HSE06 predicts that zinc incorporated on the gallium sublattice next to a missing oxygen atom in monoclinic gallium sesquioxide (charge 0, spin 1/2, on the O site with 3 Ga at a mean 1.91 Å and the Ga site with 6 O at a mean 2.00 Å, about C1 symmetry, nucleus: O with 3 Ga at 1.85 to 1.91 Å, 3.47 Å from the atom with the most spin) (remark: this charge is never the stable one) has a net p spin on the atom (in its PAW sphere) of 0.008 electrons.

HSE06 predicts that Al on Ti's site next to Y on Ti's site in anatase TiO2 [I41/amd] (charge -1, spin 1/2, about Cs symmetry, nucleus: O with 1 Al at 1.89 Å and 2 Ti at 1.89 to 1.99 Å, 2.64 Å from the atom with the most spin, mean of 2 alike) (remark: this charge is never the stable one) has a net p spin on the atom (in its PAW sphere) of 0.028 electrons.